DFT results

At the r2SCAN level, Y-substituted wurtzite Al₀.₆₇Sc₀.₃₃N (12.5% cation-site substitution) (σ = 0, monodomain, single SQS configuration, Al₂₆Sc₁₆Y₆N₄₈) (remark: not checked against measurements) shows an elastic stiffness coefficient c11 (Voigt notation) of 264 GPa, an elastic stiffness coefficient c12 (Voigt notation) of 146 GPa, an elastic stiffness coefficient c13 (Voigt notation) of 128 GPa, an elastic stiffness coefficient c33 (Voigt notation) of 184 GPa and an elastic stiffness coefficient c44 (Voigt notation) of 97 GPa.
At the transition-state theory on ωB97M-V//r²SCAN+rVV10 level, the reaction [C5H9O2]* + Ru(tmm)(CO)3 → [C5H9O2]Ru(tmm)(CO)2* + CO (Ru(tmm)(CO)3 = tricarbonyl(trimethylenemethane)ruthenium) at a full inhibitor layer of pivalic acid (bound by tBuCOOH + NH2* → C5H9O2* + NH3; 3.4 per nm²), less one molecule per cell, on amorphous Si3N4 with 4.3 NH2 and 4.3 NH per nm² (1.16 nm² cell, gas at 10 Pa) (remark: not checked against measurements; its edge-sharing tetrahedra may be unusually reactive; one patch of a glass that a learned potential made; the slab has a lower form; with estimated vibrations) shows an Ea(from adsorbed state, 250 °C) in the Arrhenius rate law of 1.70 eV, a log10 of the first-order rate constant for reaction of the adsorbed species, in s⁻¹, at 250 °C of -2.9, a log10 kr (reverse reaction, kr in s⁻¹) at 250 °C of 9.6 and a base-10 logarithm of the reactive sticking coefficient, 250 °C of -13.6.
According to ωB97M-V/SMD//B3LYP-D4, the aqueous-phase reaction in which H₂O₂ oxidizes the Ge-H bond of a Ge(SiH₃)₃-H cluster used to model SiGe (3 extra explicit waters, c(etchant) = 1 mol/L, oxidation in one step) (remark: this method missed its lab check; probably too high, as this functional overestimates saddles with a long O-O bond) has an electronic energy of the transition state relative to the separated reactants (Ge-O forms, H-O forms, Ge-H breaks, O-O breaks and 4 H transfers) of 118.6 kJ/mol.
At the r²SCAN-D4/SMD//B3LYP-D4 level, the aqueous cleavage of the Si-H bond of Si(SiH3)(PH2)(OH)-H (a cluster model of silicon with phosphorus) by F⁻ (3 additional explicit H₂O, etchant at 1 mol L⁻¹, alternative pathway (associative) rather than the lowest found) (remark: this method missed its lab check) shows a Δ‡G at 25 °C (greatest increase from the reactants or any preceding local minimum) of 65.1 kJ mol⁻¹.
At the HSE06-D3(BJ)//r²SCAN+rVV10 level, SiH3(NSi2H6) adsorbed on H-passivated Si(100)-2×1 with each dimer atom bonded to one H (surface cell area 1.18 nm²) (remark: not checked against measurements) shows a non-dissociative adsorption energy (negative if bound) of -0.64 eV.
At the r2SCAN level, Taᵢ diffusion in zinc-blende Si₀.₅Ge₀.₅ in F4̄3m, #216 (an ordered alloy, path: the lowest for long-range travel, charge +1) (remark: not checked against measurements) shows a migration barrier of 2.01 eV, a migration volume (positive if pressure raises the barrier) of 14.5 Å³, a minimum ∂Em/∂ε_biax over orientations, (001) plane, tensile strain positive of -103 meV/%, a rate of change of the diffusion barrier with equibiaxial tensile strain in the (001) plane, highest value over orientations of -98 meV/%, a minimum strain derivative of the migration barrier over orientations, uniaxial stress along [110] (tensile strain positive) of -85 meV/% and a highest change in migration barrier per unit tensile strain over all orientations, uniaxial stress along [110] of -14 meV/%.
At the PBEsol level, an isolated Cu adatom on W(110) whose top layer contains Ga at a fraction of 1/4 (remark: not checked against measurements; the added element's arrangement is assumed) shows an Ea for hopping along the fast-diffusion direction of 0.564 eV and an Ea for exchange with a surface atom of 0.818 eV.
At the ωB97M-V/C-PCM//B3LYP-D4 level, the aqueous-phase reaction between HF and Si(NH₂)₃(NHSiH₃) forming SiH₃(NH₂) and SiF(NH₂)₃ (1 M undissociated species in pure water, implicit solvent only) (remark: checked against only a few measurements) shows a ΔG_rxn at 25 °C of -86.6 kJ mol⁻¹.
At the ωB97M-V//PBE0-D3(BJ) level, the gas-phase reaction [ZnH(SMe)]2 → 2 ZnH(SMe) (remark: not checked against measurements) shows a heat of dissociation at 298 K of 111.0 kJ mol⁻¹, a free energy change ΔG for the reaction at 298 K, 1 bar of 60 kJ mol⁻¹, a free energy change ΔG for the reaction at 500 K, 1 bar of 22 kJ mol⁻¹ and a free energy change ΔG for the reaction at 700 K, 1 bar of -14 kJ mol⁻¹.
According to r²SCAN+rVV10, H2O adsorbed on bare InAs(110) (coverage 0.64 per nm², intact) has a substrate deformation energy E_def,sub of 0.09 eV, a molecular deformation energy on adsorption of 0.01 eV, an E_int between the deformed adsorbate and surface of -0.98 eV, a dispersion component of the adsorption energy from the nonlocal correlation functional of -0.11 eV, a ΔE_ZPE on adsorption of 0.08 eV and a highest harmonic vibrational frequency of the adsorbate of 3616 cm⁻¹.
According to PBE0-D3(BJ), gaseous ZrBr3 has a μ of 0.00 D, an energy of the highest-lying occupied molecular orbital of -6.24 eV, a calculated HOMO-LUMO separation of 3.51 eV, a zero point energy of 6.1 kJ mol⁻¹, an absolute entropy at 298 K (standard state) of 370 J/(mol K) and a harmonic frequency of the strongest IR band of 318 cm⁻¹.
At the rev-vdW-DF2 level, BHI on the (321) surface of molybdenum shows a q_ads (Bader) of -0.79 e, a ΔWF on adsorption, 1.11 nm² per adsorbate of -0.07 eV and a highest harmonic wavenumber of the adsorbate of 1856 cm⁻¹.